| Crystal | Space group | Theory | Remark | Mixing energy relative to Na2ZnS2 and Na2CdS2 in the Ibam structure [meV atom⁻¹] |
|---|---|---|---|---|
| ordered Na2Zn0.5Cd0.5S2 | No. 23 | B3LYP | doubtful: it includes the strain energy of another functional's geometry | 2.445 |